- low-density a-InGaZnO4 (ρ = 5.53 g/cm³), O atom (bonded to 1 In and 2 Zn at 1.82 to 2.14 Å), quenched structure 2, no defects: r2SCAN with semicore states (remark: such values missed their lab check; a learned potential made the glass) nuclear quadrupole coupling constant C_Q of ¹⁷O 4.49 MHz